| Compound | Symmetry | System | Functional | Remark | Result |
|---|---|---|---|---|---|
| Ta2Cu3IrAl2 | P4mm, tetragonal | lattice fixed to that of Ta2Ru3IrAl2 | HISS | - | mean density of states in a window of roughly ±0.2 eV centred on E_F 0.466 states/eV per atom |
| Nb2Pd | Fmmm, orthorhombic | ε_biax = -1% in the (100) plane | rev-vdW-DF2 | - | mean density of states in a window of roughly ±0.2 eV centred on E_F 0.698 states/eV per atom; average electron speed at the Fermi level 5.063 10⁵ m/s; strain energy 1.530 meV per atom; average of the two in-plane principal stresses (tension taken as positive) -1.459 GPa |
| WAl | P4/nmm, tetragonal | lattice fixed to that of WSi | LDA | - | mean density of states in a window of roughly ±0.2 eV centred on E_F 0.466 states/eV per atom; average electron speed at the Fermi level 4.372 10⁵ m/s |
| orthorhombic CuTe | - | ε_biax = +3% in the (001) plane | HSE06+D3(BJ) | - | mean density of states in a window of roughly ±0.2 eV centred on E_F 0.344 states/eV per atom; average electron speed at the Fermi level 7.260 10⁵ m/s; average of the two in-plane principal stresses (tension taken as positive) 3.082 GPa |
| CrFeSe2 | P-4m2, tetragonal | - | LDA+SOC | not the ground state | mean density of states in a window of roughly ±0.2 eV centred on E_F 0.605 states/eV per atom; largest atomic spin magnetic moment 1.598 μB; maximum absolute site-resolved orbital moment m_orb 0.057 μB |
| Au4GaAl3 | P4/mmm, tetragonal | - | PBEsol | - | mean density of states in a window of roughly ±0.2 eV centred on E_F 0.349 states/eV per atom |
| CsF2 | I4/mmm | +5.4% shear strain between [110] and [001] | PBEsol | - | mean density of states in a window of roughly ±0.2 eV centred on E_F 0.461 states/eV per atom; average electron speed at the Fermi level 4.969 10⁵ m/s; strain energy 1.860 meV per atom; stress in shear 0.538 GPa |
| LaO | I-43m, cubic | - | SOGGA | - | mean density of states in a window of roughly ±0.2 eV centred on E_F 0.714 states/eV per atom |
| SrPd4In | F-43m, cubic | - | HISS+SOC | - | mean density of states in a window of roughly ±0.2 eV centred on E_F 0.320 states/eV per atom |
| HfZn3Ga3 | R-3m, rhombohedral | - | HSEsol | - | mean density of states in a window of roughly ±0.2 eV centred on E_F 0.216 states/eV per atom |
| MgTiZn2 | Fm-3m | - | PBEsol | - | mean density of states in a window of roughly ±0.2 eV centred on E_F 0.519 states/eV per atom; average electron speed at the Fermi level 3.422 10⁵ m/s; G_Hill 52.96 GPa; Hill Young's modulus E_H 133.1 GPa; C11 128.2 GPa; C12 72.41 GPa |
| MgCdTe2 | P4/mmm, tetragonal | - | vdW-DF3-opt2 | - | mean density of states in a window of roughly ±0.2 eV centred on E_F 0.349 states/eV per atom; average electron speed at the Fermi level 3.963 10⁵ m/s |
| Sr2CdAu | Amm2 | - | HSE06 | - | mean density of states in a window of roughly ±0.2 eV centred on E_F 0.594 states/eV per atom; average electron speed at the Fermi level 4.749 10⁵ m/s |
| Ca2RuIrGaSi | Pmm2, orthorhombic | shear strain of +6.75% between the [010] and [100] directions | HSE06 | - | mean density of states in a window of roughly ±0.2 eV centred on E_F 0.179 states/eV per atom; strain energy 23.71 meV per atom; stress in shear 5.386 GPa |
| ZrTiHfN3 | Imm2 | - | TM | - | mean density of states in a window of roughly ±0.2 eV centred on E_F 0.391 states/eV per atom |
| Ru3NiAl4 | Pmmm, orthorhombic | - | OFR2 | - | mean density of states in a window of roughly ±0.2 eV centred on E_F 0.524 states/eV per atom |